- Ir8As8Te3Se5 (R3, no. 146): r²SCAN+rVV10 formation enthalpy -0.56 eV atom⁻¹
- Ti8C3N4 (P1, no. 1): r²SCAN formation enthalpy -1.53 eV atom⁻¹